Computed values

1. monoclinic Cu2VO3(AsO4) in Cc, temperature: 300: HSE06 hybrid DFT Γ_4ph/Γ_total of heat-carrying modes (300 K, BTE, HSE06) 28.4 %, phonon mean free path at which the normalized cumulative κ_L reaches 0.5 (BTE with HSE06, T = 300 K) 11.1 nm
2. tetragonal BeHgSn2As4 in I-42m, temperature: 300: HSE06 hybrid DFT Γ_4ph/Γ_total of heat-carrying modes (300 K, BTE, HSE06) 15.1 %, phonon mean free path at which the normalized cumulative κ_L reaches 0.5 (BTE with HSE06, T = 300 K) 97.4 nm
3. tetragonal GdAgTe2 in P-421m, temperature: 300: HSE06 hybrid DFT Γ_4ph/Γ_total of heat-carrying modes (300 K, BTE, HSE06) 11.1 %, phonon mean free path at which the normalized cumulative κ_L reaches 0.5 (BTE with HSE06, T = 300 K) 19.3 nm
4. rhombohedral MnZrO3 in R3c, temperature: 300: HSE06 hybrid DFT Γ_4ph/Γ_total of heat-carrying modes (300 K, BTE, HSE06) 9.0 %, phonon mean free path at which the normalized cumulative κ_L reaches 0.5 (BTE with HSE06, T = 300 K) 45.7 nm